amorphous HfO2 with 6.7×10¹⁴ OH/cm², reaction [C2H5O]* + Ru(tmm)(CO)3 → [C2H5O]Ru(tmm)(CO)2* + CO (Ru(tmm)(CO)3 = tricarbonyl(trimethylenemethane)ruthenium) at a full inhibitor layer of ethanol (bound by EtOH + OH* → C2H5O* + H2O; 5.9 per nm²), less one molecule per cell,, 1.19 nm² surface unit cell
functional: HSE06-D3(BJ)//r2SCAN+rVV10
remark: not checked against measurements; one patch of a glass that a learned potential made
reaction energy to the adsorbed products, relative to the separated reactants: 1.58 eV
E(separated products) − E(separated reactants): 1.99 eV

NH2- and NH-terminated a-Si3N4 (rearranged structure), one impact of a neutral 25 eV Ar atom, incident along the normal, aimed at a point 0.1 Å from the middle of the widest gap between the top atoms, on a line that passes 1.87 Å from H 2.1 Å below the top and 0.54 Å from N 3.1 Å below the top, slab at 0 K, depths below the host's highest atom, negative above it
functional: r2SCAN molecular dynamics
remark: the total energy wasn't well conserved; one trajectory, not a mean; a learned potential made the glass
E_kin,slab(t = 40.5 fs): 9.41 eV
E_kin,slab(t = 56.4 fs): 5.84 eV
E_kin,slab(t = 134.4 fs): 7.11 eV
E_kin,slab(t = 194.3 fs): 7.22 eV
E_kin,slab(t = 239.2 fs): 6.57 eV
E_kin,slab(t = 298.7 fs): 5.72 eV

gas-phase reaction InMe2(NEtMe) → InMe2 + NEtMe
functional: a collision-limit estimate on ωB97M(2)//PBE0-D3(BJ)
remark: not checked against measurements
log10 of an upper bound on the high-pressure rate constant in s⁻¹ at 200 °C: -10.2
log10 of an upper bound on the high-pressure rate constant in s⁻¹ at 300 °C: -5.0
log10 of an upper bound on the high-pressure rate constant in s⁻¹ at 400 °C: -1.3

O vacancy near the amorphous Al2O3/amorphous In3GaZn2O8 interface, 2.6 Å deep in the a-In3GaZn2O8 layer measured from interface 1, bonded to 3 In and 1 Zn
functional: TASK
remark: one site in one model; a metastable level in HSE06; the glass itself may hold the carrier; the defect moves or rebonds away from this site; not converged with the cell's size; a lower structure may be missing; the same calculation in HSE06 missed its lab check
(+2/+1) charge transition level above the a-In3GaZn2O8 VBM: 1.32 eV

TiN(111), with a full layer of O in the places of the next N, and H on one O in three, surface O atom (bonded to 3 Ti, and to In of the adsorbate; level with the adsorbate-free surface's top heavy atom) beside intact adsorbed InMe3, coverage 1.08 per nm²
functional: PBEsol ΔSCF on r2SCAN+rVV10 geometries
remark: its lab check passed, but had no case like this; an idealized termination
O 1s binding energy (referenced to the Fermi level, calibrated to one measured line): 530.61 eV

orthorhombic scandium monosilicide in Cmcm, single Si self-diffusion hop by the vacancy mechanism, d = 3.99 Å, Δ(x, y, z) = (-1, 0, 0) in fractional coordinates
functional: DFT-r2SCAN
remark: not checked against measurements; not relaxed in its magnetic state
migration barrier: 3.99 eV

alpha-alumina, nearest-neighbor H_{i}–V_{O} pair, charge -1, C1 symmetry, local vibrational mode: the 2nd highest of 3, a bend or wag of H across its bonds to Al and Al
functional: DFT-r2SCAN
H→D isotope shift of the defect's harmonic vibrational frequency: -322.8 cm-1
harmonic H/D frequency ratio with the defect's H replaced by D: 1.344

HfZrO4 in Pc, Al on Hf's site, polar orthorhombic phase, Hf and Zr in alternate (001) planes, charge 0, spin 1/2, about C1 symmetry, nucleus: O with 1 Al at 1.97 Å, 1 Hf at 2.04 Å and 1 Zr at 2.17 Å, 2.46 Å from the atom with the most spin
functional: DFT-HSE06
remark: a lower, rearranged state exists
isotropic part of the ¹⁷O hyperfine tensor: -21.1 MHz
anisotropic part b of the ¹⁷O hyperfine interaction (A∥ = a_iso + 2b): -17.8 MHz
¹⁷O quadrupolar coupling constant C_Q: -1.40 MHz
EFG asymmetry parameter η: 0.46
local spin population from Voronoi analysis: 0.103 electrons
N_s↑ − N_s↓ in the atom's PAW sphere: 0.003 electrons

bare Ru(0001) versus β-Si3N4(0001) with 6.0 OH and 6.0 NH per nm², initial uptake of tricarbonyl(trimethylenemethane)ruthenium after the inhibitor butanal (100 Pa; a full layer wherever it stays), precursor at 10 Pa
functional: transition-state theory on rev-vdW-DF2//r2SCAN+rVV10 (no better than guessing on published processes)
remark: this method missed its lab check on sticking probabilities; first steps on ideal surfaces, not a film's selectivity; the slab has a lower form; this approach missed its lab check on selectivity; uptake on Ru(0001) may be too high; uptake on hydroxylated Si3N4 may be too low
log₁₀ of the uptake-rate ratio of Ru(0001) to hydroxylated Si3N4 at 150 °C: 2.4

InGaZnO4 quenched into the amorphous state at 270 K ps⁻¹, O atom (bonded to 1 Ga and 3 Zn; 3.17 Å from the defect) at an O vacancy (charge 0; the missing O was bonded to 1 In and 2 Zn; nearest metals Zn at 1.7 Å, Zn at 1.7 Å, In at 2.5 Å, Ga at 3.6 Å and Zn at 3.6 Å)
functional: HSE06 on r2SCAN geometries
remark: such values missed their lab check; a learned potential made the glass
¹⁷O NMR quadrupolar coupling parameter C_Q: -3.55 MHz

gaseous SbOF2, name: difluorooxoantimony
functional: PBE0-D3(BJ)//ωB97X-D3(BJ)
remark: not checked against measurements; a ground state's spin is unsure
adiabatic IE: 11.11 eV

pair of neutral Zn and Pb atoms in vacuum, lowest electronic state found, head-on collision, vs. center-of-mass energy
functional: scalar-relativistic r2SCAN
remark: not checked against measurements; lacks spin-orbit coupling, which matters here
r_min(E = 1 eV): 2.058 Å
r_min(E = 3 eV): 1.905 Å
r_min(E = 10 eV): 1.671 Å
r_min(E = 30 eV): 1.428 Å
r_min(E = 100 eV): 1.159 Å

clean silver (111) surface, ordered monolayer of the thiol C6H5F9S (R-SH → RS* + ½ H2, R = 1H,1H,2H,2H-perfluorohexyl), grafting density 2.78 molecules/nm², 1 per simulation cell
functional: rev-vdW-DF2
remark: not checked against measurements; without the metal adatoms that real thiolates bind
SAM formation energy per molecule vs the unfunctionalized surface and gas-phase precursor (negative if exothermic): -1.12 eV
SAM formation energy per area vs the unfunctionalized surface and gas-phase precursor (favorable when negative): -3.1 eV/nm²

otherwise H-covered Si(001)-2×1, reaction H2O(g) → OH* + H* (dissociative adsorption) at the two atoms of one dimer (bare Ge and bare Ge), 2.36 nm² cell
functional: ωB97M-V//r2SCAN+rVV10 with a CCSD(T) cluster correction
remark: not checked against measurements
adsorption energy before reaction, E(adsorbed) − E(separated): -0.56 eV
product energy referenced to the separated reactants: -1.49 eV

low quartz (silica), Pt_{i} defect, charge +1, spin 1/2, about C2 symmetry, nucleus: Si with 4 O at 1.59 to 1.68 Å, 2.92 Å from the atom with the most spin, mean of 2 alike
functional: DFT-HSE06
local spin population from Voronoi analysis: 0.001 electrons

gas-phase reaction of MoCl4 with Si2H6 giving the oxidative-addition product Mo(SiH3)2Cl4
functional: r2SCAN-D4//ωB97X-D3(BJ)
remark: the same calculation in ωB97M-V missed its lab check on transition metals' reaction enthalpies
ΔH_rxn at 298 K: 107.6 kJ mol⁻¹